{"compound": "ordered Sn0.5Ge0.5", "space_group": "P6_3mc", "system": "under biaxial strain of +2.4% in the (11-20) plane", "method": "SCAN", "strain-induced change in total energy [meV atom⁻¹]": 12.08, "average of the two in-plane principal stresses (tension taken as positive) [GPa]": 2.702}
{"compound": "ordered Sn0.5Ge0.25Si0.25O2", "space_group": "P2/m", "system": "under biaxial strain of -1% in the (001) plane", "method": "GGA-PBEsol", "strain-induced change in total energy [meV atom⁻¹]": 2.242, "average of the two in-plane principal stresses (tension taken as positive) [GPa]": -3.114}
{"compound": "AsClO4Y4", "space_group": "P2/m", "system": "+0.5% uniaxial strain parallel to [010]", "method": "r²SCAN", "strain-induced change in total energy [meV atom⁻¹]": 0.166, "axial stress under uniaxial loading (tensile positive) [GPa]": 0.727}
{"compound": "BaHf2O6Pb", "space_group": "P4/mmm", "system": "under biaxial strain of -0.8% in the (001) plane", "method": "SevenNet-0 (machine-learned potential)", "strain-induced change in total energy [meV atom⁻¹]": 2.058, "average of the two in-plane principal stresses (tension taken as positive) [GPa]": -2.878}
{"compound": "ordered Sr0.5Ca0.5HfO3", "space_group": "I-42m", "system": "under biaxial strain of -3.6% in the (001) plane", "method": "LDA", "strain-induced change in total energy [meV atom⁻¹]": 37.17, "average of the two in-plane principal stresses (tension taken as positive) [GPa]": -13.73}
{"compound": "MoTe4Ti", "space_group": "P-3m1", "system": "under biaxial strain of -3% in the (0001) plane", "method": "rev-vdW-DF2", "remark": "doubtful", "strain-induced change in total energy [meV atom⁻¹]": 15.74}
{"compound": "WMoS4", "space_group": "P-6m2", "system": "+1.5% uniaxial strain along [0001]", "method": "GFN1-xTB (tight binding)", "remark": "doubtful: it relaxed to a cell whose proportions differ from the given one's by over 8%", "strain-induced change in total energy [meV atom⁻¹]": 0.924, "axial stress under uniaxial loading (tensile positive) [GPa]": 1.085}
{"compound": "CoPd", "space_group": "P-6m2", "system": "-0.75% uniaxial strain parallel to [0001]", "method": "EAM (force field)", "strain-induced change in total energy [meV atom⁻¹]": 0.414, "axial stress under uniaxial loading (tensile positive) [GPa]": -1.343}
{"compound": "C2HfSi", "space_group": "P6_3mc", "system": "under biaxial strain of -2.25% in the (0001) plane, other dimensions fixed", "method": "GGA-PBEsol", "strain-induced change in total energy [meV atom⁻¹]": 17.22, "average of the two in-plane principal stresses (tension taken as positive) [GPa]": -9.731}
{"compound": "cubic Laves phase Co2Ti", "system": "-1.5% uniaxial strain parallel to [001]", "method": "SevenNet-0 (machine-learned potential)", "strain-induced change in total energy [meV atom⁻¹]": 0.980, "axial stress under uniaxial loading (tensile positive) [GPa]": -1.713}
{"compound": "Ag", "space_group": "Fm-3m", "system": "-2% uniaxial strain along [001]", "method": "PET-OMat-S (machine-learned potential)", "strain-induced change in total energy [meV atom⁻¹]": 0.578, "axial stress under uniaxial loading (tensile positive) [GPa]": -0.515}
{"compound": "FeNi", "space_group": "R-3m", "system": "under biaxial strain of +1.5% in the (0001) plane, other dimensions fixed", "method": "GGA-PBE", "remark": "doubtful", "strain-induced change in total energy [meV atom⁻¹]": 6.063}
{"compound": "wurtzite GaN", "space_group": "P63mc", "system": "+1.5% biaxial strain in the (0001) plane", "method": "GFN1-xTB (tight binding)", "strain-induced change in total energy [meV atom⁻¹]": 3.844, "average of the two in-plane principal stresses (tension taken as positive) [GPa]": 3.071}
{"compound": "ordered W0.5Mo0.5O3", "space_group": "P4mm", "system": "under biaxial strain of -1% in the (001) plane", "method": "GGA-PBE", "strain-induced change in total energy [meV atom⁻¹]": 3.426, "average of the two in-plane principal stresses (tension taken as positive) [GPa]": -3.637}
{"compound": "GaAl3Sb4", "space_group": "R3m", "system": "+0.75% biaxial strain in the (0001) plane", "method": "PET-OMat-S (machine-learned potential)", "strain-induced change in total energy [meV atom⁻¹]": 1.135, "average of the two in-plane principal stresses (tension taken as positive) [GPa]": 0.793}
{"compound": "Cu10Hg2S13Sb4", "space_group": "I-42m", "system": "under biaxial strain of -1% in the (001) plane", "method": "GGA-PBEsol", "strain-induced change in total energy [meV atom⁻¹]": 1.162, "average of the two in-plane principal stresses (tension taken as positive) [GPa]": -0.858}
{"compound": "HfO4Si", "space_group": "P-6m2", "system": "under biaxial strain of +1% in the (10-10) plane", "method": "SevenNet-0 (machine-learned potential)", "strain-induced change in total energy [meV atom⁻¹]": 1.659, "average of the two in-plane principal stresses (tension taken as positive) [GPa]": 1.148}
{"compound": "Li2N2O3S3", "space_group": "C2", "system": "-1% uniaxial strain parallel to [100]", "method": "r²SCAN", "strain-induced change in total energy [meV atom⁻¹]": 0.197, "axial stress under uniaxial loading (tensile positive) [GPa]": -0.417}
{"compound": "N2OTiZr", "space_group": "Cm", "system": "+1.6% [100] uniaxial strain, lateral dimensions fixed", "method": "MACE-MPA-0 (machine-learned potential)", "strain-induced change in total energy [meV atom⁻¹]": 2.338, "axial stress under uniaxial loading (tensile positive) [GPa]": 4.002}
{"compound": "AuGa3", "space_group": "Amm2", "system": "under biaxial strain of +1.5% in the (001) plane", "method": "GGA-PBEsol", "remark": "doubtful", "strain-induced change in total energy [meV atom⁻¹]": 2.524}
{"compound": "MoVZn6", "space_group": "P4/mmm", "system": "under biaxial strain of +1.6% in the (100) plane", "method": "PET-MAD-S 1.6 (machine-learned potential)", "strain-induced change in total energy [meV atom⁻¹]": 4.271, "average of the two in-plane principal stresses (tension taken as positive) [GPa]": 3.094}
{"compound": "Ge7Si", "space_group": "Pmm2", "system": "+1.5% biaxial strain in the (100) plane", "method": "GGA-PBEsol", "strain-induced change in total energy [meV atom⁻¹]": 5.038, "average of the two in-plane principal stresses (tension taken as positive) [GPa]": 2.256}
{"compound": "ordered In0.5Al0.5N", "space_group": "R3m", "system": "+1.6% uniaxial strain parallel to [0001]", "method": "revTPSS", "strain-induced change in total energy [meV atom⁻¹]": 2.870, "axial stress under uniaxial loading (tensile positive) [GPa]": 4.762}
{"compound": "MgO3Zn2", "space_group": "Cm", "system": "under biaxial strain of -1% in the (001) plane", "method": "PET-OMat-S (machine-learned potential)", "strain-induced change in total energy [meV atom⁻¹]": 1.538, "average of the two in-plane principal stresses (tension taken as positive) [GPa]": -1.986}
{"compound": "O9Pb3Ti2Zr", "space_group": "Pm", "system": "under biaxial strain of +0.8% in the (010) plane", "method": "GGA-PBE", "strain-induced change in total energy [meV atom⁻¹]": 0.450, "average of the two in-plane principal stresses (tension taken as positive) [GPa]": 0.871}
{"compound": "Ba2ZrTiO6", "space_group": "P4mm", "system": "-3.6% biaxial strain in the (001) plane, other dimensions held", "method": "rigid-ion Morse (force field)", "remark": "doubtful", "strain-induced change in total energy [meV atom⁻¹]": 52.46, "average of the two in-plane principal stresses (tension taken as positive) [GPa]": -18.79}
{"compound": "Ge2Nb3Si2Zr", "space_group": "Pmm2", "system": "under biaxial strain of -1.6% in the (001) plane", "method": "GGA-PBEsol", "remark": "doubtful", "strain-induced change in total energy [meV atom⁻¹]": 9.325}
{"compound": "ordered InP0.5As0.5", "space_group": "R3m", "system": "under biaxial strain of -1.2% in the (0001) plane", "method": "GFN1-xTB (tight binding)", "strain-induced change in total energy [meV atom⁻¹]": 2.479, "average of the two in-plane principal stresses (tension taken as positive) [GPa]": -1.223}
{"compound": "B2CaLi4O6", "space_group": "Pnnm", "system": "under biaxial strain of -1.5% in the (100) plane", "method": "GGA-PBE", "strain-induced change in total energy [meV atom⁻¹]": 1.972, "average of the two in-plane principal stresses (tension taken as positive) [GPa]": -1.742}
{"compound": "Mo2SSe3", "system": "sheet, +1% uniaxial strain in its plane, at right angles to a shortest lattice vector", "method": "GGA-PBE", "strain-induced change in total energy [meV atom⁻¹]": 1.024, "2D uniaxial stress σ (positive in tension) [N/m]": 1.034}
{"compound": "O3-type CoNaO2", "system": "+2.4% uniaxial strain parallel to [1-100]", "method": "PET-OMAD-S+D3(BJ) (machine-learned potential)", "strain-induced change in total energy [meV atom⁻¹]": 4.588, "axial stress under uniaxial loading (tensile positive) [GPa]": 7.052}
{"compound": "LaScAl2O6", "space_group": "Imm2", "system": "+1% uniaxial strain along [001]", "method": "r²SCAN", "strain-induced change in total energy [meV atom⁻¹]": 1.036, "axial stress under uniaxial loading (tensile positive) [GPa]": 3.457}